Rb2KNaH4 (Cmcm)
functional: r2SCAN shifted to the HSE06 gap
refractive index n along [100] at λ = 589 nm: 1.64
refractive index at 589 nm for light polarized along b: 1.64
refractive index along the c axis at 589 nm: 1.63

FrCu2BrCl2 (P2_1/m)
functional: r2SCAN+rVV10
me*: 0.37 mₑ